First-principles data

Task: estimate the rev-vdW-DF2//r2SCAN+rVV10 result for the removal of one surface atom as HfBr4(g) on hydroxylated m-HfO₂ (1̄11) surface, terminal OH density 2.3 nm⁻² and bridging OH density 2.3 nm⁻², following replacement of 4.6 OH nm⁻² by Br (lateral cell area of 1.31 nm²) (remark: not checked against measurements; an upper bound).
Answer: minimum removal energy over the sites sampled, any ligands coming from the surface 6.97 eV

Task: estimate the HSE06 on r2SCAN geometries result for an O atom (bonded to 1 Ga and 2 Zn; 3.52 Å from the defect) at an O vacancy (charge +2; the missing O was bonded to 1 Ga and 3 Zn; nearest metals Zn at 2.2 Å, Zn at 2.4 Å, Ga at 2.7 Å, Zn at 2.9 Å and In at 3.5 Å) in non-crystalline In–Ga–Zn oxide with [In]:[Ga]:[Zn] = 1:2:1 (remark: such values missed their lab check; a learned potential made the glass).
Answer: C_Q(¹⁷O) 4.79 MHz

Q: What does RPBE//r2SCAN+rVV10 give for the reaction O-InMe2* + O3 → O-InMe(CH2-OOOH)* (oxidant's insertion; following O-H* + InMe3 → O-InMe2* + CH4; the grafted In is bonded to one O and one OH of the surface) on SiO₂(101) surface (α-cristobalite) bearing 4.9 OH/nm² as single silanols (1.63 nm² slab cell) (remark: not checked against measurements)?
A: The reaction energy with the separated reactants as the zero of energy, to the product is -1.27 eV and the reaction energy relative to the separated reactants, product at the best site found is -1.43 eV.

Q: What does rev-vdW-DF2 give for an adlayer of acac on Ru(10-11) (1.59 nm² cell, acac: acetylacetonate)?
A: The surface work function at 0.6 adsorbates/nm² is 4.61 eV, the Bader net charge per adsorbed species (mean) at 0.6/nm² is -1.04 e, the surface work function at 1.3 adsorbates/nm² is 4.17 eV, the Bader net charge per adsorbed species (mean) at 1.3/nm² is -1.09 e, the surface work function at 1.9 adsorbates/nm² is 3.84 eV and the Bader net charge per adsorbed species (mean) at 1.9/nm² is -1.12 e.

Q: What does DFT-HSE06 give for Cuᵢ in α-Al₂O₃ (charge +3, spin 1, about S6 symmetry, nucleus: O with 4 Al at 1.91 to 2.12 Å and 1 Cu at 1.92 Å, 1.92 Å from the atom with the most spin, mean of 6 alike)?
A: The ¹⁷O A-tensor eigenvalue of smallest magnitude is -3.66 MHz, the ¹⁷O A-tensor eigenvalue of intermediate magnitude is -3.74 MHz, the ¹⁷O principal hyperfine coupling constant (largest in magnitude) is -48.3 MHz and the core-polarization contribution to the ¹⁷O isotropic hyperfine coupling constant is 11.7 MHz.

Task: estimate the PBE0-D3(BJ) result for gaseous SeH2.
Answer: dipole moment μ 0.64 D, energy of the highest-lying occupied molecular orbital -7.11 eV, calculated HOMO–LUMO gap 6.62 eV, ZPE 35.6 kJ/mol, S°(298 K) 219 J/(mol K) and harmonic IR peak position of the most intense band 2441 cm-1

Q: What does DD-PBE0 on r2SCAN+rVV10 geometries give for rutile TiO₂ with 2 Ti replaced by Al and 1 oxygen vacancy in a supercell of 8 formula units (lowest arrangement found, (101) film strained 50% of the way to the lattice of RuO2, space group P1) (remark: not checked against measurements)?
A: The calculated Eg is 3.78 eV.

Task: estimate the optB88-vdW//rev-vdW-DF2 result for CHOH on F/Mo(110) at an F precoverage of 7.1 atoms/nm² (simulation cell of 1.12 nm² in the surface plane) (remark: the same calculation in rev-vdW-DF2 missed its lab check on clean surfaces; the layer rearranges into a higher form than its reference, and a lower one may exist; an adsorbed state may be short-lived).
Answer: weakening of adsorption relative to the clean surface (positive if weaker) 0.39 eV

Task: estimate the DD-PBE0 on HSE06 geometries result for O_C in 3C-SiC (3C polytype, charge +1, spin 1/2, about Td symmetry, nucleus: C with 4 Si at 1.89 Å, 5.53 Å from the atom with the most spin, mean of 8 alike) (remark: the cell is far too small for this state).
Answer: ¹³C isotropic hyperfine parameter a_iso 13.5 MHz, b(¹³C) (where A∥ = a + 2b) 0.01 MHz and Voronoi atomic spin population ρ 0.002 electrons

Task: estimate the r2SCAN+rVV10//rev-vdW-DF2 result for the reaction H2O* → OH* + H* on Si-terminated CoSi2(111) precovered with 16.1 Si per nm² (1.12 nm² cell) (remark: not checked against measurements).
Answer: reaction energy with each species adsorbed separately -1.55 eV

Q: What does r2SCAN+rVV10 give for Zn-substituted polar orthorhombic ZrO₂ with Zn on 3.12% of cation sites and 1.56% of the O sites vacant to compensate it ((111) film, +2% epitaxial strain, one Zr₃₁ZnO₆₃ SQS supercell) (remark: not checked against measurements)?
A: The average clamped static dielectric constant is 28.1, the κ along the surface normal of the film (static, fixed strain) is 27.5, the average high-frequency dielectric constant ε∞ is 5.00, the clamped static relative permittivity along a (long axis) is 22.1, the clamped static relative permittivity along b is 29.9 and the static dielectric tensor component ε33 at fixed strain, with 3 along the polar axis c is 32.4.

Q: What does ωB97M(2)//PBE0-D3(BJ) give for the gas-phase reaction SnH3(OMe) → SnH4 + HCHO (remark: not checked against measurements)?
A: The one-step enthalpy of the transition state relative to the reactants at 298 K is 233.1 kJ/mol.

Q: What does DFT-r2SCAN give for Ti replacing Zn, plus added H, near the interface of an amorphous Al₂O₃ layer on amorphous InGaZn₄O₇ (2.3 Å into the a-InGaZn₄O₇ from interface 1) (remark: one site in one model; one charge is only metastable; the glass itself may hold the carrier; includes a wider rearrangement of the stack; a lower state of another sort isn't counted; the same calculation in HSE06 missed its lab check)?
A: The +3/+1 trap level above the valence band edge of amorphous InGaZn₄O₇ is 1.65 eV.

Task: estimate the dielectric-dependent range-separated hybrid r2SCAN result for tungsten ad-atom on a single freestanding sheet of 2H-phase WS₂.
Answer: stable defect charge q (EF = midgap) 0.00 e, upper limit of the stable charge-state range 1 e and q_min (stable charge states) -1 e

Task: estimate the transition-state theory on r2SCAN+rVV10 result for tricarbonyl(trimethylenemethane)ruthenium adsorbed on a full inhibitor layer of acetic acid (bound by AcOH → C2H3O2* + H*; 3.2 per nm²) on bare C54-TiSi2(001) (1.57 nm² cell) (remark: not checked against measurements; the slab has a lower form; with estimated vibrations).
Answer: log10 of the molecular desorption rate constant in s⁻¹ at 150 °C 11.8

Task: estimate the PBEsol on r2SCAN geometries result for Sc dissolved interstitially in a-SiCN:H with 39% H (charge state q = +1, electron chemical potential at midgap, average over the cells' most stable sites) (remark: not checked against measurements; the glass is a bond-switching model).
Answer: dissolution energy relative to bulk Sc -0.73 eV and solution energy relative to a free Sc atom -5.26 eV

Task: estimate the DD-RSH-CAM result for Er_La in hexagonal La₂O₃ (space group No. 164) (remark: this charge state isn't settled).
Answer: Er–O nearest-neighbour bond length for charge -2 2.19 Å and distance of the Er atom from the lattice site, charge -2 0.12 Å

Q: What does r2SCAN+rVV10 give for a pseudomorphic Ni film on Pd(110) (3 ML) (remark: the slab's magnetism may be an artefact; two layers have merged into one denser, buckled layer)?
A: The Φ is 4.91 eV, the shortest distance between the first layer and substrate Pd atoms is 2.48 Å, the mean Bader charge per first-layer atom is 0.16 e, the abs(ms) per atom in the topmost layer, Hirshfeld partitioning is 0.91 Bohr magnetons and the d-band centre of the outermost atomic layer, referenced to the Fermi energy is -1.75 eV.

Q: What does one-shot HSE06 on r2SCAN+rVV10 orbitals and geometries give for a freestanding (101)-oriented ZrO₂ thin film 16 cation layers thick, cut from the ferroelectric orthorhombic Pca2_1 phase (polar axis: c, adsorbates: none, face labels: as-cut polarization) (remark: not checked against measurements; the film left that phase as it relaxed, and what it became depends on the search; the k-mesh can miss a band edge)?
A: The ionisation energy of the positively polarised face is 7.16 eV, the ionisation energy I of the surface with negative bound charge is 7.16 eV, the electron affinity of the positive polar surface is 1.96 eV, the EA (negative polar face) is 1.96 eV and the calculated Eg (counting any surface states) is 5.20 eV.

Task: estimate the rev-vdW-DF2//r2SCAN+rVV10 result for the reaction HfCp2Me2 → Hf(C5H5)2Me* + Me* (HfCp2Me2 = bis(cyclopentadienyl)dimethylhafnium) at a full inhibitor layer of aniline (bound by aniline → C6H6N* + ½ H2; 2.0 per nm²) on bare W(110) (1.48 nm² cell) (remark: not checked against measurements; from a constrained structure, not a true saddle).
Answer: ETS relative to the separated reactants 0.86 eV, activation barrier from the adsorbed state 1.69 eV and TS energy on the inhibited surface relative to that on the uninhibited surface, each at its best site 2.74 eV

Q: What does r2SCAN-D4//ωB97X-D3(BJ) give for the gas-phase ion-pair formation e⁻ + Me-amd → CH3NCCH3⁻ + NMe⁺ (rearranged) + e⁻ (parent molecule: the neutral radical of the N,N'-dimethylacetamidinato ligand) (remark: not checked against measurements)?
A: The thermochemical threshold at 0 K is 10.55 eV.

Task: estimate the optB88-vdW//PBE0-D3(BJ) result for the gas-phase reaction AlClF2 → AlF2 + Cl (remark: not checked against measurements).
Answer: ΔHr(T = 298 K) 459.5 kJ/mol

Task: estimate the B2GP-PLYP-D3(BJ)//ωB97X-D3(BJ) result for the gas-phase dissociative electron attachment e⁻ + Rh(dmae) → Rh⁻ + dmae (dmae: 2-dimethylaminoethoxo) (remark: not checked against measurements; a ground state's spin is unsure; an atom's spin-orbit lowering may be too small).
Answer: thermochemical threshold at 0 K 2.38 eV

Q: What does one-shot HSE06 on r2SCAN+rVV10 orbitals and geometries give for an unsupported (100) slab of rutile SnO₂ (space group P42/mnm) containing 6 cation layers (2×1 cell, with 1 × (O replaced by 2 Cl) on each face per 30 Å² cell) (remark: not checked against measurements; the k-mesh can miss a band edge)?
A: The ionisation energy I (mean of top and bottom faces) is 8.62 eV.

Task: estimate the DFT-r2SCAN result for Pca2₁ ZrO₂ with an uncompensated oxygen-vacancy concentration of 3.12% of the O sublattice ((001) film under -2% biaxial epitaxial strain, Zr₃₂O₆₂ cell) (remark: not checked against measurements).
Answer: calculated Eg (counting any defect levels) 1.63 eV

Q: What does scalar-relativistic CCSD(T) give for an isolated pair of neutral Xe atoms (lowest electronic state found, classical scattering by the repulsive part of the potential, by centre-of-mass energy) (remark: the same calculation in r2SCAN missed its lab check on noble gases' repulsion below 80 eV)?
A: The transport cross section at 100 eV is 7.09 Å² and the transport cross section at 300 eV is 4.17 Å².

Q: What does PBEsol on HSE06 geometries give for an Al_Ga-Zn_Ga pair in InGaZnO₄ (space group No. 10) (Ga and Zn ordered in rows, charge 0, spin 1/2, about Cs symmetry, nucleus: Al with 5 O at 1.81 to 1.93 Å, part of the defect, 1.84 Å from the atom with the most spin) (remark: the isotropic part lacks core polarization)?
A: The isotropic component of the aluminum-27 hyperfine interaction is -16.0 MHz and the b(²⁷Al) = (A∥ − A_iso)/2 is 0.60 MHz.

Task: estimate the DFT-r2SCAN result for Sr-substituted polar orthorhombic HfO₂ with Sr on 3.12% of cation sites and 1.56% of the O sites vacant to compensate it (zero stress, single Hf₃₁SrO₆₃ SQS, homogeneous polarization switching via Pbcm, O ions crossing the cation planes) (remark: not checked against measurements).
Answer: ΔEsw (switching barrier) 173.5 meV per formula unit, E_reversed − E_initial (dopants fixed in place) -0.1 meV per formula unit and half of the polarisation reversal 2P_s along the c-axis 67.1 μC/cm²

Task: estimate the r2SCAN-D4/SMD//B3LYP-D4 with 12 explicit outer waters result for the formation of [CrCl₆]³⁻ and H₂O from [CrCl₅(H₂O)]²⁻ and Cl⁻ in aqueous solution (remark: the same calculation in ωB97M-V/SMD missed its lab check; the method's mean absolute error on like measurements is 1.9 log units).
Answer: log10 K_assoc at T = 25 °C -8.0

Q: What does TASK on r2SCAN+rVV10 geometries give for a short-circuited metal-insulator-metal stack (metal: Pt(111), insulator: wurtzite Al₀.₆₇Sc₀.₃₃N(0001)) (8 cation planes thick, ordered alloy with zigzag chains of the rarer cation, fcc Pt strained to fit the film, abrupt single-domain model, with Si in place of all the outermost cations at its top interface, polarized away from the top interface) (remark: the same calculation in HSE06 missed its lab check)?
A: The n-type Schottky barrier with polarisation pointing away from the interface is 2.24 eV, the Schottky barrier for electrons ΦBn (P toward the contact) is 2.62 eV, the hole Schottky barrier height with polarization pointing away from the interface is 1.59 eV and the p-type SBH (polarization into the interface) is 1.21 eV.

Task: estimate the DD-PBE0 on r2SCAN geometries result for an additional ruthenium atom in the amorphous Ta₃N₅ matrix (averaged over cells with only the lowest-energy site of each counted) (remark: not checked against measurements; a learned potential made the glass).
Answer: (4+/3+) thermodynamic transition level above the valence band edge 0.55 eV and (3+/2+) thermodynamic transition level above the valence band edge 0.87 eV

Q: What does ωB97M-V//ωB97X-D3(BJ) give for the gas-phase dissociation Nb(O)Me2⁺ → NbMe2⁺ + O (remark: not checked against measurements)?
A: The energy change on dissociation at 0 K is 6.93 eV.